Computed values

compound, system, functional, remark, "distance from the Cl atom to its nearest neighbour, O (charge +3) [Å]", "distance from the Cl atom to its nearest neighbour, O (charge +2) [Å]"
bixbyite dysprosium(III) oxide, Cl in an interstitial position (Clᵢ), DD-RSH-CAM, this charge state isn't settled, 1.56, 1.64